{"formula": "ordered Rb0.5K0.5LiTe", "sg": "P4mm", "xc": "r2SCAN+rVV10", "me* in the ab plane [mₑ]": 0.30, "electron mass parallel to the c-axis [mₑ]": 0.25}
{"formula": "CsReF8 (cesium octafluororhenate(VII))", "sg": "P4/nmm", "xc": "r²SCAN", "dE_g/dP [meV/GPa]": -1.3, "computed hydrostatic deformation potential of the gap (dE_g/dlnV) [eV]": 0.02, "computed aV (lowest direct gap) [eV]": -0.06, "inverse volume compressibility [GPa]": 15.4}